{"formula": "PtPd9Au2", "sg": "P4/mmm", "case": "neutral Pd vacancy (site 1 of 4), 24-atom cell, from the pure elements", "xc": "PET-OMat-S (machine-learned potential)", "ΔEf [eV]": 0.99}
{"formula": "FeTeO3F(0 0 1) surface", "sg": "P21/c", "case": "18.5 Å film", "xc": "HSE06", "remark": "not the ground state", "valence band maximum below the vacuum level [eV]": 6.73}
{"formula": "Ta3Al2(1 0 0) surface", "sg": "P4/mbm", "case": "6.9 Å film", "xc": "r2SCAN", "density of states N(E) averaged over approximately EF ± 0.2 eV [states/eV per atom]": 0.735}
{"formula": "MgCd2SSe2(1 0 0) surface", "sg": "Immm", "case": "7.8 Å film", "xc": "HSEsol", "electron affinity (EA) [eV]": 4.51}
{"formula": "WAl5", "sg": "P6322", "case": "point defect Sb_Al (site 1 of 3), 1 in 30", "xc": "r2SCAN", "substitution energy [eV]": 2.14}
{"formula": "Zr4InSiC2(11-20) surface", "sg": "P-6m2", "case": "8.3 Å film", "xc": "r2SCAN", "work function [eV]": 2.90}
{"formula": "Hf3S4Te2", "sg": "C2/m", "xc": "rVV10", "formation energy [eV per atom]": -1.35}
{"formula": "Na2AgPbCl6", "sg": "R3", "case": "point defect Mg_Na (site 1 of 2), 1 in 8", "xc": "r2SCAN", "substitution energy [eV]": -1.88}